Simulation summary

Compound	Space group	Functional	Calculated onset above band gap [eV]	Onset of direct absorption at 10 per μm [eV]	Direct absorption at 589 nm [per μm]	Efficiency of an ideal solar cell 0.5 μm thick by direct absorption [%]
Li3Cu2FeO6	C2/m	r²SCAN+U shifted to the HSE06 gap	0.34	2.82	0.00	12.9
PbCdO3	Pnma	r²SCAN shifted to the HSE06 gap	0.51	2.16	9.5	19.4
Na2Ca3PuS6	C2/m	r²SCAN shifted to the HSE06 gap	0.14	2.67	3.7	21.3
LaNiPoO<sub>6</sub>	C2	r²SCAN+U shifted to the HSE06 gap	0.12	2.91	0.00	7.2